According to PBEsol, the Ca₂AsI(112̄0) surface (No. 166) (6.5 Å film) has a VBM depth below vacuum of 3.68 eV.
At the r2SCAN level, a (112̄0) surface slab of ordered Mg₀.₂₅Zn₀.₇₅Te (about 11 Å thick, with S for the outermost Te) shows a VBM depth below vacuum of 5.58 eV.
At the HISS level, the Ac₂S₂Te(101̄1) surface (No. 164) (11.1 Å film) shows a VBM depth below vacuum of 3.31 eV.
According to PBEsol, the (001) surface of FrCdI3 (C2/m) (6.1 Å film) has a VBM depth below vacuum of 5.95 eV.
According to r2SCAN+rVV10+SOC, a sheet of NiCl2 (P63mc) (1 layer) has a VBM depth below vacuum of 7.26 eV.
According to HSE06, the (110) surface of TaIrGe (F-43m) (12.6 Å film) has a VBM depth below vacuum of 4.62 eV.
At the LDA level, a sheet of Ga2SeS shows a VBM depth below vacuum of 6.16 eV.
According to HSE06, the SrTcO₃(0 0 1) surface (No. 12) (8.2 Å film) has a VBM depth below vacuum of 3.89 eV.
According to HSE06, the In₂GaAlSe₆(0 0 1) surface (No. 15) (7.9 Å film) has a VBM depth below vacuum of 6.30 eV.
At the PBEsol+D3(BJ) level, the ordered Hg₀.₅Zn₀.₅O(1 1 0) surface (No. 122) (5.3 Å film) shows a VBM depth below vacuum of 5.71 eV.
According to HSE06+D3, a sheet of Bi2STeI2 (Pm) (1 layer) (remark: doubtful) has a VBM depth below vacuum of 6.59 eV.
At the r2SCAN level, the (100) surface of AcZnPO (P4/nmm) (10.2 Å film) shows a VBM depth below vacuum of 3.87 eV.